First-principles data

Q: What does r²SCAN give for AuBe5-type UNi5?
A: The bulk modulus B is 190 GPa.

Q: What does r²SCAN give for Zr2GaC in P63/mmc?
A: The bulk modulus B is 137 GPa.

Q: What does r²SCAN give for Ba2Sc2O5 in Ima2?
A: The bulk modulus B is 108 GPa.

Task: estimate the GGA-PBEsol result for SbTeSe4 in P2/m.
Answer: bulk modulus B 33 GPa

Task: estimate the r²SCAN result for Zr5Ge2Te2 in Cmce.
Answer: bulk modulus B 107 GPa

Task: estimate the r²SCAN+rVV10 result for Sr6Ru3O14 in P3.
Answer: bulk modulus B 55 GPa

Q: What does r²SCAN give for Ba3Cu2O6 in I4/mmm?
A: The bulk modulus B is 100 GPa.

Q: What does r²SCAN+rVV10 give for La5Pb2Sn2 in Cmce?
A: The bulk modulus B is 53 GPa.

Q: What does r²SCAN give for Ti4Ni4Ge7 in I4/mmm?
A: The bulk modulus B is 160 GPa.

Q: What does r²SCAN give for PuNbO4 in C2/c?
A: The bulk modulus B is 132 GPa.

Task: estimate the r²SCAN+rVV10 result for Bi24RhSb7S48 in P1.
Answer: bulk modulus B 25 GPa

Task: estimate the r²SCAN result for Ir16GaSi15 in Cm.
Answer: bulk modulus B 221 GPa

Q: What does r²SCAN give for cesium dinitramide (CsN3O4) in Pca21?
A: The bulk modulus B is 14 GPa.

Q: What does r²SCAN+D4 give for platinum monoboride (PtB) in R-3m?
A: The bulk modulus B is 213 GPa.

Q: What does r²SCAN+rVV10 give for Tl6SnBr8 in R-3?
A: The bulk modulus B is 21 GPa.

Task: estimate the r²SCAN+U result for Zn4Ni5Te3O18 in C2/c.
Answer: bulk modulus B 154 GPa

Task: estimate the r²SCAN result for Ni6ZnGa8 in Pm-3m.
Answer: bulk modulus B 153 GPa

Q: What does r²SCAN give for hR24-tungsten triboride?
A: The bulk modulus B is 300 GPa.

Task: estimate the r²SCAN+rVV10 result for K2PtC2 in P-3m1.
Answer: bulk modulus B 46 GPa

Task: estimate the GGA-PBEsol result for Hf5Zr2N2 in C2/m.
Answer: bulk modulus B 145 GPa

Q: What does r²SCAN give for Ca3Pt4ZnAl6 in Immm?
A: The bulk modulus B is 77 GPa.

Task: estimate the r²SCAN result for NiAgSn2 in P-3m1.
Answer: bulk modulus B 89 GPa

Task: estimate the GGA-PBEsol result for Nd4MgIr in F-43m.
Answer: bulk modulus B 55 GPa

Task: estimate the r²SCAN result for Ca2Au6Sn in P-3m1.
Answer: bulk modulus B 88 GPa